DFT results

Within HSE06, Ti4GaIn (space group P-6m2) (remark: doubtful: the k-mesh, or the interpolation on it, may be too coarse) is found to have a density of states within about 0.2 eV of the Fermi energy of 0.701 states/eV per atom.

PtVSSe3 (space group Pm, #6) was studied in rVV10, where its wavenumber of the lowest-lying optical phonon at the Brillouin zone centre (negative if imaginary) equals 88.00 cm-1.

When ZnSiO3 (amorphous) is measured, the density is 3.86 g/cm³ (glass). ZnSiO3 (space group R32, #155) was studied in r²SCAN, where its ρ equals 5.316 g/cm3, its average nearest-neighbor distance ⟨d_NN⟩ equals 1.831 Å, its lattice parameter a equals 4.901 Å, its c-axis length equals 12.74 Å and its average of the 6 shortest interatomic distances from the Si site equals 1.811 Å.

Ba4As2HBr (space group R-3m, #166) ((0001) biaxial strain, ε_∥ = +3%, ε_⊥ = 0) was studied in SevenNet-0 (machine-learned potential) (remark: doubtful: it relaxed to a cell whose proportions differ from the given one's by over 8%; without LO-TO splitting), where its highest Γ-point phonon frequency equals 597 cm-1.

SnZnSc2O6 (space group R3, #146) was studied in GGA-PBEsol, where its m_e* equals 0.44 m_0.

Within optB88-vdW, Ca2Sc3GaTe8 (space group Pm) is found to have a computed E_g of 0.78 eV.

MgCdO2 (space group R3m) was studied in MACE-MPA-0 (machine-learned potential), where its elastic tensor component C44 equals 23.67 GPa, its ν_H equals 0.352, its longitudinal wave speed c_L in a polycrystal equals 5.341 km s⁻¹, its isotropic aggregate V_S equals 2.550 km s⁻¹ and its elastic Debye temperature θ_D equals 350.0 K.

As measured, BaCO3 (Pnma) has a formation enthalpy of -1220 kJ/mol (298 K). Within GGA-PBEsol, BaCO3 (space group C2/m, #12) is found to have an E_f of -2.33 eV/atom.

Within BLYP, RuW2N (space group P-6m2, #187) is found to have an atomic volume of 13.3 Å³ per atom.

Ti4CAs2N (space group P-3m1) (on the lattice of Ti4CSb2N) was studied in r²SCAN, where its density of states within about 0.2 eV of the Fermi energy equals 0.557 states/eV per atom.

WSbO4 (space group Pnc2, #30) was studied in r²SCAN (remark: doubtful: two programs disagree under PBEsol), where its average nearest-neighbor distance ⟨d_NN⟩ equals 1.863 Å, its lattice parameter a equals 6.298 Å, its lattice parameter b equals 5.276 Å and its average of the 6 shortest interatomic distances from the Sb site equals 2.635 Å.

Within vdW-DF-cx, Ir3Mg (space group Imm2, #44) is found to have a computed E_g of 0.00 eV.

Ag3SeF (space group R3, #146) (at the lattice parameters of Ag3SF) was studied in r²SCAN, where its wavenumber of the lowest-lying optical phonon at the Brillouin zone centre (negative if imaginary) equals 50.10 cm-1.

Within PET-OMat-S (machine-learned potential), CdZrMg (space group P4/nmm, #129) is found to have an atomic volume of 22.0 Å³ per atom.

Within PET-OMAD-S (machine-learned potential), Ru2WSi (space group P4/mmm, #123) is found to have a G_Hill of 137.5 GPa, a Hill-averaged Young's modulus of 355.8 GPa, an elastic tensor component C11 of 503.1 GPa, an elastic tensor component C12 of 150.1 GPa, an elastic tensor component C13 of 214.3 GPa and an elastic tensor component C33 of 431.9 GPa.

In5AuSc (space group P4/mmm, #123) was studied in PET-OMAD-S (machine-learned potential), where its atomic volume equals 22.8 Å³ per atom.

Within GGA-PBEsol, NiPt2Co (space group P2/m, #10) ((001) plane strained biaxially by +1.2%) is found to have an atomic volume of 13.3 Å³ per atom.

Within GGA-PBEsol, A15 PtMo3 is found to have a density of states within about 0.4 eV of the Fermi energy of 1.000 states/eV per atom, a G_Hill of 93.94 GPa, a Hill-averaged Young's modulus of 254.5 GPa, an elastic tensor component C11 of 531.4 GPa, an elastic tensor component C12 of 171.5 GPa and an elastic tensor component C44 of 58.88 GPa.

ordered AgBr0.2I0.8 (space group I4/mmm, #139) ((110) plane strained biaxially by +1%) was studied in GGA-PBEsol, where its total energy per atom referenced to zero strain equals 1.187 meV/atom and its mean biaxial stress (tension positive) equals 0.705 GPa.

Ir2Ru2EuBaGe4 (space group C222, #21) was studied in HISS, where its total magnetic moment per atom equals 0.71 Bohr magnetons per atom.

Mo2LaC2 (space group I4/mmm, #139) was studied in optB88-vdW, where its computed E_g equals 0.00 eV.

Within HSE06, RuRhInSn (space group F-43m) is found to have an elastic tensor component C44 of 65.70 GPa, a ν_H of 0.346, a longitudinal wave speed c_L in a polycrystal of 4.918 km s⁻¹, an isotropic aggregate V_S of 2.388 km s⁻¹ and an elastic Debye temperature θ_D of 315.2 K.

Within MS1, Mg3BeN2O (space group P4/mmm) (remark: doubtful) is found to have a hole effective mass (harmonic mean over directions) of 1.199 m_0.

Ta2PtGa3 (space group R-3m) was studied in LDA, where its computed E_g equals 0.00 eV.